Simulation summary

- CuAl2PS2 in I-4m2: r2SCAN meta-GGA me* 0.42 m0
- cubic Ag3TlZrS4 in P-43m, #215: GGA-PBEsol me* 0.59 m0
- rhombohedral BaTl2Se2O8 in R-3m, #166, +3.6% [0001]/[11-20] shear strain: GGA-PBEsol me* 0.57 m0
- trigonal Mg5HgS4Te2 in P3m1, #156: GGA-PBEsol me* 0.18 m0
- monoclinic Cd2Ti2SnO8 in C2/m, #12: r²SCAN+rVV10 me* 0.65 m0
- rhombohedral BaMgSn2O6 in R3, #146: mBJ me* 0.41 m0
- triclinic Zn3P2O8 in P-1, #2, -1.5% uniaxial deformation along [010]: N12 me* 0.46 m0
- trigonal CaSnTeO6 in P312, #149, +1% uniaxial deformation along [1-100]: HSE06 hybrid DFT me* 0.41 m0
- trigonal HfSn4S4Se6 in P3m1, #156: DFT-LDA me* 0.37 m0
- C2H8CdN2O4Te2 in P21/c, at 8 GPa: r2SCAN meta-GGA me* 1.14 m0
- tetragonal NaMgAsO4 in I-4, #82: r2SCAN meta-GGA me* 0.49 m0
- CdI2-type hafnium(IV) selenide, +4.5% [1-100] uniaxial strain, lateral dimensions fixed: rev-vdW-DF2 me* 0.44 m0
- orthorhombic Ba2SnOS3 in Immm, #71: GGA-PBEsol me* 0.30 m0
- monoclinic LiBi4Sb3O14 in C2/c, #15: GGA-PBEsol me* 0.69 m0
- monoclinic Ta3NbO10 in Cm, #8, at a pressure of 4 GPa: optB88-vdW (remark: doubtful) me* 0.45 m0
- Sn3Si3N8 in Pm: r2SCAN meta-GGA me* 0.31 m0